Simulation summary

Crystal  Symmetry  System  Functional  Remark  Vacuum work function [eV]
CaZnSn  F-43m, #216  (110) surface, 11.7 Å thin film  sX-LDA  doubtful: this k-mesh is coarse for a metal  3.63
Sc₃As₂S  -  (10-10)-oriented film, thickness ≈ 10 Å, indexed as {211} in the underlying cubic cell, Bi substituted for the outermost Sc  r2SCAN meta-GGA  doubtful  4.26
Au₄Al  I4/m, #87  (001) surface, 9.5 Å thin film  r2SCAN meta-GGA  -  4.47
Sc₃Ru₂Co  Cmmm, #65  (010) surface, 19.9 Å thin film  DFT-LDA  -  4.46
CuClI  C2/m  sheet, 1 layer  rev-vdW-DF2  doubtful  5.88
YSc₂Ir₃  P4/mmm, #123  (101) surface, 12.3 Å thin film  SOGGA  -  3.47
Ta₃W₂Mo  Cmmm, #65  (010) surface, 20.3 Å thin film  TASK  -  4.49
Ca₃ZnAl₃Sn₂  P-62m, #189  (10-10) surface, 12.6 Å thin film  r2SCAN+SOC  -  3.08
CoNi₂  -  (0001)-oriented film, thickness ≈ 12 Å, indexed as {111} in the underlying cubic cell, Fe substituted for the outermost Ni  BLYP  -  4.59
Pd₄Cu₅  I4/mmm, #139  (110) surface, 22.6 Å thin film  HSE06 hybrid DFT  -  4.65
BaAsF  Cmcm, #63  (001) surface, 10.8 Å thin film  optPBE-vdW  doubtful  2.94
Au₇Ag₅  C2/m, #12  (010) surface, 8.6 Å thin film  r2SCAN meta-GGA  -  4.72
TiCoAl  Cmcm, #63  (010) surface, 10.4 Å thin film  r2SCAN meta-GGA  -  4.34
Zr₂Ni₄ZnAl  P-3m1, #164  (10-10) surface, 7.0 Å thin film  HSE06 hybrid DFT  -  3.72
tantalum dihydride  Fm-3m, #225  (111) surface, 15.6 Å thin film  DFT-LDA  -  4.39
CrV₂MoN₄  P3m1, #156  (11-20) surface, 6.8 Å thin film  HSE06 hybrid DFT  -  4.07
Ge₆SiC  R3m, #160  (11-20) surface, 5.7 Å thin film  HISS  doubtful: this k-mesh is coarse for a metal  4.89
Cs₂PdAuO₄  Amm2, #38  (010) surface, 13.0 Å thin film  r2SCAN+D3(BJ)  -  3.73
ZrTi₃N₄  I4/mmm, #139  (100) surface, 4.3 Å thin film  DFT-LDA  -  2.88
AuAg₄  -  (001)-oriented film, around 10 Å thick, {100} surface in the parent cubic setting  mBEEF  doubtful  4.17
Mg₈Bi  I4/mmm, #139  (110) surface, 13.7 Å thin film  optB86b-vdW  -  3.86
RhPt₅  -  (100)-oriented film, thickness of about 10 Å, with substitution of the outermost Pt by Ir  r2SCAN meta-GGA  -  5.70
Mn₄AuC₂As  P-6m2, #187  (11-20) surface, 5.9 Å thin film  r2SCAN+rVV10  -  4.49
Sr₃InAlSi₂  Imm2, #44  (010) surface, 11.9 Å thin film  DFT-LDA  -  2.50
Zr₄NbC₄  -  (001)-oriented film, ~9 Å thick, indexed on the ordered crystal's axes, outermost C replaced by Ge  vdW-DF3-opt1  -  4.60
La₂AgSn₂  P4/mbm, #127  (100) surface, 11.4 Å thin film  r2SCAN meta-GGA  -  2.70
Pt₅Ni₇  C2/m, #12  (001) surface, 5.5 Å thin film  HISS  doubtful: the cells may be in different spin or electronic states, so their differences needn't come from the stated change  4.74
iron monosilicide  -  (110)-oriented film, slab thickness of about 14 Å  HISS  -  4.80
VMn2As  Fm-3m  (110) surface, 16.0 Å film  DFT (PBEsol)  doubtful  4.51
SrCuCo₂F₈  Cmmm, #65  (010) surface, 7.2 Å thin film  DFT (PBEsol)  -  5.63
AuCuSi  F-43m  (110) surface, 10.1 Å film  r2SCAN meta-GGA  -  4.72
La2PtSi2  C2/m  (010) surface, 8.6 Å film  HSE06 hybrid DFT  -  3.32